Calculated properties

compound  space group  theory  result
SnGaMgSc  Pmmm, #47  r2SCAN  abs(CQ) for Mg 3.04 MHz; maximum magnesium nuclear quadrupole resonance (NQR) frequency 0.909 MHz; EFG Vzz (Ga) -8.32 ×10²¹ V/m²; asymmetry parameter of the electric field gradient at Ga 0.65; abs(CQ) for Ga 34.4 MHz; maximum gallium nuclear quadrupole resonance (NQR) frequency 18.4 MHz
La2Pt4GaAs3  P-4m2  r2SCAN  abs(CQ) for Ga 23.9 MHz; maximum gallium nuclear quadrupole resonance (NQR) frequency 12.0 MHz